Simulation summary

compound & symmetry & method & remark & result \\
\hline
SnSe(100) [Pnma]/cuprite Cu$_2$O(110) & - & r2SCAN+rVV10 & - & minimum distance across the interface d$_{min}$ 2.26 Å \\
cubic PbS(100)/cubic CaSe(100) heterojunction, coincidence cell 2 & - & r2SCAN+rVV10 with HSE06 band edges & - & barrier height for holes going from the film to the substrate 0.780 eV; barrier height for electrons going from the substrate to the film -1.62 eV \\
cubic YH$_2$(111)/tetragonal SnO(001) & - & r2SCAN+rVV10 & this method failed a lab check: work of separation & ideal work of separation 0.515 J/m2 \\
I41/amd LuVO4(100) on I41/amd YVO4(100) & - & r2SCAN+rVV10 with HSE06 band edges & - & barrier height for holes going from the film to the substrate 0.112 eV; barrier height for electrons going from the substrate to the film 0.0793 eV \\
chalcopyrite MgGeAs$_2$(100)/rhombohedral CuAlO$_2$(01$\bar{1}$2) & - & r2SCAN+rVV10 & - & ideal work of separation 0.789 J/m2; minimum distance across the interface d$_{min}$ 1.89 Å; interfacial dipole energy 0.126 eV \\
cubic RbCaF$_3$(110)/cubic ZnS(110) & - & r2SCAN+rVV10 & - & ideal work of separation 0.808 J/m2; minimum distance across the interface d$_{min}$ 1.97 Å; interfacial dipole energy -1.33 eV \\
perovskite LaLuO$_3$(100)/cuprite Cu$_2$O(110) heterojunction, coincidence cell 2 & - & r2SCAN+rVV10 with HSE06 band edges & - & barrier height for holes going from the film to the substrate -2.12 eV; barrier height for electrons going from the substrate to the film 2.48 eV \\
orthorhombic LiC(101)/tetragonal Rb$_2$HgO$_2$(101) heterojunction, coincidence cell 2 & - & r2SCAN+rVV10 with HSE06 band edges & - & barrier height for holes going from the film to the substrate -1.13 eV; barrier height for electrons going from the substrate to the film 0.125 eV \\
fcc Cu(100)/monoclinic Al$_2$O$_3$(100) & - & r2SCAN+rVV10 & - & minimum distance across the interface d$_{min}$ 2.48 Å; interfacial dipole energy 0.758 eV \\
Sn$_3$Sr$_2$Li$_2$ & No. 63 & r²SCAN & - & work of adhesion to the (001) face of MgO calculated with the r²SCAN meta-GGA 0.34 J/m2; W$_{ad}$/W$_{coh}$ on MgO(001) (r2SCAN) 0.28 \\
Pm-3m SrTl(100) on I-42d CuPN2(110), fit 3 & - & r2SCAN+rVV10 & - & minimum distance across the interface d$_{min}$ 2.40 Å; interfacial dipole energy -2.63 eV \\
cubic ZnSe(110)/tetragonal AgInS$_2$(110) & - & r2SCAN+rVV10 & - & ideal work of separation 1.10 J/m2; minimum distance across the interface d$_{min}$ 2.29 Å; interfacial dipole energy -0.145 eV \\
trigonal CuScS$_2$(11$\bar{2}$0)/cubic Si(111) heterojunction & - & r2SCAN+rVV10 with HSE06 band edges & - & barrier height for holes going from the film to the substrate -0.725 eV; barrier height for electrons going from the substrate to the film 0.00784 eV \\
hexagonal MoSe$_2$(0001)/rhombohedral Al$_2$O$_3$(0001) & - & r2SCAN+rVV10 & - & ideal work of separation 0.477 J/m2; minimum distance across the interface d$_{min}$ 2.80 Å; interfacial dipole energy -0.379 eV \\
hexagonal LaGa$_2$(10$\bar{1}$1)/rhombohedral AgScO$_2$(01$\bar{1}$2), coincidence cell 2 & - & r2SCAN+rVV10 & - & minimum distance across the interface d$_{min}$ 1.95 Å; interfacial dipole energy 0.170 eV \\
Ta solute in Cu at 900 K & - & r²SCAN & - & free energy of solute segregation to grain boundaries -0.539 eV; solute segregation energy at the strongest trapping site -0.716 eV; solute relaxation volume 7.86 Å³ \\